According to r2SCAN, bromine in an interstitial position in iridium monosilicide (IrSi) (space group Pnma) (another low-energy site, Br coordinated by 4 Ir and 5 Si, host Si and Ir displaced off the lattice sites, 1.07 Å from the nearest ideal Ir site) has a Br vibrational energy ħω (lowest of three modes, frozen host lattice) of 17 meV, a Br LVM energy (middle of 3 modes, fixed host) of 20 meV and an energy of the highest of the three local vibrational modes of Br in a frozen host lattice of 24 meV.
At the HSE06 level, the gallium-gallium pair (Ga_Sn–Ga_Sn) in cassiterite (stannic oxide) (ground-state configuration in each charge state) (remark: not checked against measurements) shows a V_rel (q = -1, EF = VBM) of -7.1 Å^3 and an Ω_rel for q = -1 with EF at the conduction-band minimum of -15.9 Å^3.
At the PBEsol level, layered hexagonal (held flat) AlN with In on 8.33% of the cation sites and La on 8.33% of the cation sites (stress-free, one quasi-random Al40In4La4N48 cell) (remark: not checked against measurements) shows a total energy difference with respect to the wurtzite phase of 266.4 meV per formula unit.
According to HSE06 on r²SCAN geometries, heavily manganese-doped 3C-SiC (F-43m, doping concentration 1.5×10²¹ cm⁻³, 3.12% C-site substitution) (supercell with periodic neutral dopants, lattice constants from r2SCAN for the undoped host, m site, no spin-orbit) (remark: not checked against measurements; another form is close in energy, and other methods may prefer it) has a dopant-induced VB edge shift (host-core reference) of -0.190 eV, a spectral weight retained by the valence band edge of 58 %, a projection of the VBM state onto Mn of 20 %, a valence band edge spin splitting (minority minus majority) of -0.285 eV, a change in CBM energy due to doping, with the host atom cores as reference of 0.242 eV and a conduction-band-edge spectral weight after doping of 75 %.
According to DD-RSH-CAM, copper at a substitutional site in germanium (Ge) (remark: an unsure finite-size correction; spin-orbit coupling matters here, and is left out; may be too deep; less sure for a partly filled d or f shell; this method missed its lab check) has an ε(-/0) − Ev of 0.12 eV and an Ec − ε(-/0) of 0.60 eV. Measurements on Ge (Fd-3m) find a defect level above the valence band of 0.53 eV (for Cu, acceptor) and a defect level below the conduction band of 0.26 eV (for Cu, acceptor).
At the HSE06 at r²SCAN's lattice level, the fluorine-tin pair (F_i–Sn_Ge) in zinc-blende Si0.5Ge0.5 (an ordered alloy, charge +1, C1 but nearly Cs symmetry, local vibrational mode: the highest of 5 found about its light atoms, mainly a stretch of Si-F) (remark: the defect has a further local mode, which wasn't calculated) shows a harmonic vibrational frequency (64-site supercell, single k-point) of 704 cm-1.
According to rev-vdW-DF2//r²SCAN+rVV10, the reaction O2 → O* + O* (dissociative adsorption) on uncovered Al(111) surface (1.10 nm² simulation cell) (remark: not checked against measurements) has a ΔE_rxn from the separated reactants to the product of -8.50 eV and a reaction energy relative to the separated reactants, product at the best site found of -9.17 eV.
At the HSE06 level, bismuth-site magnesium in Aurivillius-phase SBT (space group Cmc2_1) (using elemental reference phases for the atomic chemical potentials) (remark: not checked against measurements) shows a defect formation energy E^f for a mid-gap Fermi level of -2.02 eV, a ground-state defect charge for EF − EV = Eg/2 of -1 e, a formation energy (charge +1, Fermi level at VBM) of -2.32 eV and a formation energy (charge -1, Fermi level at VBM) of -0.14 eV.
According to r²SCAN+rVV10, the reaction Ta-O + HCl → Ta-Cl + H-O of one molecule with one Ta-O bond in Ta2O5 glass (product of attack on a representative 1.93 Å Ta–O bond, attacked Ta initially coordinated by 5 O, leaving O by 2 Ta at 135° to that bond) (remark: a learned potential made the glass; other bonds change too; the molecule falls apart with no barrier; the attacked bond doesn't fully break) has a distance between the attacked Ta and the leaving O of 2.06 Å, a Ta–Cl distance (attacked atom to the molecule's Cl) of 2.57 Å, a d(Cl_molecule–H_transferred) of 3.49 Å and a distance between the leaving-group oxygen and the transferring hydrogen of 0.99 Å.
At the r²SCAN ΔSCF on r²SCAN+rVV10 geometries level, a C atom (bonded to H and 2 C, and to Cu of the surface; one of 2 alike) of intact adsorbed tricarbonyl(1,3-cyclohexadiene)ruthenium on Cu(111) (clean surface) (surface coverage 1.14 nm⁻²) (remark: not checked against measurements; partly dissociated, with a bond stretched by over 18%; at best metastable, as a reacted form is lower) shows a core-level C 1s binding-energy shift (relative to C bonded to H, 2 C and Ru in gaseous Ru(chd)(CO)3, a mean over 2 such atoms, after adding the adsorbate-free surface's work function) of -1.92 eV, an initial-state part of the C 1s shift (relative to C bonded to H, 2 C and Ru in gaseous Ru(chd)(CO)3, a mean over 2 such atoms, after adding the adsorbate-free surface's work function) of 0.66 eV and a final-state (screening) part of the C 1s shift (relative to C bonded to H, 2 C and Ru in gaseous Ru(chd)(CO)3, a mean over 2 such atoms, after adding the adsorbate-free surface's work function) of -2.58 eV.
According to HSE06 (partly with r²SCAN force constants) + T-matrix and Boltzmann transport, La on Be's site in wurtzite BeO (space group P63mc) (charge +1, no free-carrier scattering, averaged over directions) (remark: the same calculation in r2SCAN missed its lab check on dopants that give free carriers; the defect's scattering is probably a little low) has a defect density threshold for 10% suppression of κph at room temperature of 2.7e+18 cm^-3 and a defect density threshold for 50% suppression of κph at room temperature of 4e+19 cm^-3.
According to PBEsol, an atomic H adsorbate on the (111)-oriented surface of iridium (Ir) (space group Fm-3m) (step-bound H* with 2 Ir of the edge row in its first shell, 1 H* per 8.1 Å of close-packed B step (triangular microfacet), unreconstructed vicinal (332), 12.5 Å terraces) (remark: converged only to about 0.04 eV) has a change in work function (Φ − Φ_clean) of 0.11 eV.
At the HSE06 level, the beryllium-beryllium pair (Be_B–Be_B) in zinc-blende boron nitride (ground-state configuration in each charge state) (remark: the spin is unsure; not checked against measurements) shows a change in defect formation energy at -1.5% volumetric strain under hydrostatic deformation, charge state 0 of 202 meV, a change in defect formation energy at +1.5% volumetric strain under hydrostatic deformation, charge state 0 of -204 meV, a strain-induced change in formation energy of the defect in charge state 0, most favourable orientation, (001) biaxial strain of -2% of 158 meV, a strain-induced change in formation energy of the defect in charge state 0, most favourable orientation, (001) biaxial strain of +2% of -587 meV, a change in defect formation energy at -1% strain under uniaxial stress along [110] for charge state 0, most favorable orientation of -29 meV and a change in defect formation energy at +1% strain under uniaxial stress along [110] for charge state 0, most favorable orientation of -142 meV.
According to r²SCAN+rVV10//rev-vdW-DF2, the reaction Rh(CH2CHCHCH2)(Cp)* → Rh(CH2CHCHCH2)* + (Cp)* on Rh(111) precovered with 12.7 H per nm² (periodic surface cell of 1.57 square nanometres) (remark: the same calculation in rev-vdW-DF2 missed its lab check on clean surfaces' barriers; the slab's lower magnetic state isn't used; the top lies below the separated reactants or products) has a transition-state level on the energy profile, with the gas-phase reactant as zero of -2.35 eV and a change in apparent activation energy relative to the clean surface, both measured from the gas phase of 0.94 eV.
At the r²SCAN-D4/SMD//B3LYP-D4 level, the aqueous oxidation of the In-P bond of In(OH)2(H2O)-PH2 (a cluster model of InP) by Br2 (3 further explicit waters, etchant at 1 mol/L, multistep oxidation) (remark: this method missed its lab check; rough, as its top isn't a saddle; the metal has fewer neighbors than in many solids, so may react far more easily than its film; the metal may hold too few waters; ωB97M-V's barriers on metals are below measured ones) shows a Δ‡G at 25 °C (greatest increase from the reactants or any preceding local minimum) of 16.2 kJ mol⁻¹ and a log10 of the pseudo-first-order Eyring rate constant per bond in s⁻¹ at 25 °C and 1 mol/L etchant of 10.0.
According to r2SCAN, a Ga atom (bonded to 4 O; to 5 O without the defect; 2.51 Å from the defect) at an O vacancy (charge +2; the missing O was bonded to 2 Ga and 2 Zn; nearest metals Zn at 2.1 Å, Ga at 2.5 Å, Ga at 2.6 Å, Ga at 2.6 Å and Zn at 2.7 Å) in amorphous gallium zinc oxide with an atomic Ga:Zn ratio of 1:2 (remark: not checked against measurements; a learned potential made the glass; without the cell's charged background, about 0.2 eV higher per unit of positive charge; with the core hole its sign may differ) has a Ga 1s BE shift (initial state only) vs. mean Ga BE of the defect-free film of -0.19 eV and a Ga 1s binding energy shift without final-state effects, relative to the same atom in the absence of the defect of -0.34 eV.
At the ωB97M-V/SMD//B3LYP-D4 with no outer waters level, the aqueous equilibrium [Pd(C3H4N2)(H2O)3]²⁺ + C3H4N2 ⇌ [Pd(C3H4N2)2(H2O)2]²⁺ + H2O (ligand, in any protonation state: imidazole) (remark: this method missed its lab check; the method's mean absolute error on like measurements is 9.3 log units) shows a binding constant expressed as log10 K at 25 °C of 12.6 and a standard Gibbs free energy change for the reaction at 25 °C of -71.7 kJ mol⁻¹.
At the r²SCAN on HSE06 geometries level, hafnium-site vanadium in hafnium orthosilicate (HfSiO4) (space group I4_1/amd) (charge -2, spin 3/2, about C2v symmetry, nucleus: Si with 4 O at 1.61 to 1.63 Å, 2.73 Å from the atom with the most spin) shows a Voronoi spin population of the atom of 0.001 electrons.
At the HSE06 on r²SCAN geometries level, an O atom (bonded to 3 In and 2 Ga; 2.93 Å from the defect) at interstitial H (charge +1; as a hydroxyl; nearest metals Ga at 2.6 Å, In at 2.7 Å, In at 2.8 Å, In at 2.8 Å and Ga at 3.1 Å) in amorphous indium gallium oxide with an atomic In:Ga ratio of 2:1 (remark: such values missed their lab check; a learned potential made the glass) shows a ¹⁷O quadrupolar coupling constant C_Q of -2.32 MHz.
According to r2SCAN, C on Si's site next to Si on C's site in 4H-SiC (space group P63mc) (4H polytype, charge +1, Cs symmetry, local vibrational mode: the 5th highest of 5, mostly of atoms other than the defect's C and Si, in a phonon gap) has a fractional contribution to the mode kinetic energy from one C neighbor 1.67 Å from the defect's C of 0.22, a fractional contribution to the mode kinetic energy from one C neighbor 1.66 Å from the defect's C of 0.17, a mode kinetic energy fraction on the larger contributor of 2 nearby C atoms of 0.09, a fraction of the mode's kinetic energy on a nearby C atom (smaller contribution of 2 such atoms) of 0.06 and a fractional contribution of the defect's silicon atom to the kinetic energy of the mode of 0.02.
According to transition-state theory on HSE06//r²SCAN+rVV10 with r²SCAN+rVV10's prefactor, an individual sulfur adatom on the surface of monolayer 1T-HfS2 (remark: the same calculation in r2SCAN+rVV10 missed its lab check on barriers) has a hop frequency per pathway in the easiest direction at 25 °C of 49 s⁻¹, a hop frequency per pathway in the easiest direction at 100 °C of 9300 s⁻¹, a hop frequency per pathway in the easiest direction at 250 °C of 3.7e+06 s⁻¹ and a hop frequency per pathway in the easiest direction at 400 °C of 1e+08 s⁻¹.
At the r²SCAN+rVV10 level, magnesium-doped zinc blende ZnS, 33.3 at.% on the cation sublattice (fully relaxed, single Zn32Mg16S48 SQS) shows an effective CN of Zn of 4.0, a mean bond length around Zn of 2.336 Å, an effective CN of Mg of 4.0, a mean bond length around Mg of 2.425 Å, an effective CN of S of 4.0 and a mean bond length around S of 2.362 Å.
At the PBEsol (partly with r²SCAN force constants) + T-matrix level, a vacant In lattice site in indium gallium zinc oxide (ZnInGaO4) (space group R3m) (ordered structure, -3 charge state) (remark: not checked against measurements; the defect's scattering is probably a little low; a charged defect's resonance can depend on the cell's size; the real, disordered material conducts heat much less well; a lower structure may have been missed; this charge state may not be the stable one) shows a lowest resonance frequency of phonon scattering from scattering phase shifts, sharp and broad resonances alike of 2.9 THz.
At the TASK level, interstitial H near the interface of HfO2 on Ge(001) (1.2 Å into the Ge from interface 2, the lower (001) face of Ge against HfO2, bonded to 1 O at charge +1, bonded to 1 O at charge -1) (remark: one site in one model; includes a wider rearrangement of the stack; the H stays a proton, with its electrons on the stack's own atoms; its depth differs with its charge; the same calculation in HSE06 missed its lab check) shows an Et − Ev (+1/-1), Ge of 0.61 eV.
At the LAK on r²SCAN geometries level, a Zn atom (bonded to 4 O; 3.58 Å from the defect) at an O vacancy holding two H (charge +2; as one H on metal and a hydroxyl; the missing O was bonded to 2 In and 2 Zn; nearest metals Zn at 1.9 Å, In at 2.4 Å, Zn at 2.7 Å, In at 2.7 Å and Zn at 3.1 Å) in amorphous indium zinc oxide with an atomic In:Zn ratio of 1:2 (remark: such values missed their lab check; a learned potential made the glass) shows a C_Q (e²qQ/h) of ⁶⁷Zn of 25.7 MHz.
According to rev-vdW-DF2, the reaction Al(C2H5)F* → Al(C2H5)* + F* on Al-terminated Ni2Al3(10-11) (remark: this method missed its lab check) has an Ea from the adsorbed reactant of 0.16 eV.
According to r2SCAN, As substituting for Si at the Σ3 (112)[1-10] symmetric tilt grain boundary in diamond-cubic Si (substituting on the most open Si site, charge 0, one solute atom per 1.45 nm²) (remark: not checked against measurements; a carrier is delocalized, so it depends on the cell's size) has an E_seg vs. substitutional solute in bulk Si (E_seg < 0: segregation favored) of 0.04 eV.
At the r²SCAN+rVV10 level, a 5-atom Mn cluster on β-Si3N4(10-10) with 4.5 NH2 and 4.5 NH per nm² (lowest flat-lying form) (remark: the flat form isn't level) shows a smallest Mn-Mn separation within the cluster of 2.50 Å, a minimum distance to surface N atoms of 2.19 Å, an overall charge state of the cluster from Bader charge analysis of 0.18 e, a sum of the Hirshfeld spin moments of the cluster atoms of 5.0 μ_B and an adhesion energy of the cluster to the support, without cluster relaxation energy (positive = attractive) of 2.58 eV.
According to HSE06 on r²SCAN geometries, a Zn atom (bonded to 4 O; 3.47 Å from the defect) at an O vacancy holding one H (charge -1; as H on metal; the missing O was bonded to 1 Ga and 3 Zn; nearest metals Ga at 1.6 Å, Zn at 1.8 Å, Zn at 2.1 Å, Zn at 2.7 Å and Ga at 3.2 Å) in amorphous gallium zinc oxide with an atomic Ga:Zn ratio of 1:5 (remark: such values missed their lab check; a learned potential made the glass; metals trap two of the electrons, and in HSE06 such forms are almost never as stable as charge +1) has a C_Q (e²qQ/h) of ⁶⁷Zn of -16.4 MHz.
According to HSE06, an O vacancy near the interface of nitrided SiO2 on Si(110) (3.4 Å into the amorphous SiO2 from interface 1, at a site bonded to 2 Si) (remark: one site in one model) has a M_tot (spin) for charge state 0 of 0.00 μ_B and a d_min(Si–Si) across the vacancy, q = 0 of 2.50 Å.
According to HSE06, Y on Hf's site in HfO2 (space group Pca21) (charge 0, spin 1/2, about C1 symmetry, nucleus: O with 3 Hf at 2.13 to 2.25 Å and 1 O at 2.34 Å, with the most spin) (remark: a lower, rearranged state exists; the defect's images may have set the spin's place; the electron may be partly the host's own) has an a_iso(¹⁷O) of -53.6 MHz, a ¹⁷O anisotropic hfi parameter (A∥ − a)/2 of -91.5 MHz, a ¹⁷O quadrupolar coupling constant CQ of -9.09 MHz, an asymmetry parameter η of 0.07, a Voronoi spin population of the atom of 0.577 electrons and a s-orbital spin population in the atom's PAW sphere of 0.011 electrons.
According to r2SCAN, interstitial S in RhSi (space group Pnma) (most stable site, S next to 1 Si and 3 Rh, host Si displaced off the lattice sites) has a nearest S–Si separation of 2.04 Å, a nearest S–Rh separation of 2.17 Å and a S offset from the closest perfect-lattice Si position (a vacancy) of 1.22 Å.